{"compound": "α-quartz SiO2", "space_group": "P3221", "system": "Fe on Si's site, in its lowest form at each charge", "method": "HSEsol", "remark": "not checked against measurements", "relaxation volume (charge -1, Fermi level at the valence band top) [Å³]": 14.4, "relaxation volume (charge -1, Fermi level at the conduction band bottom) [Å³]": -2.3}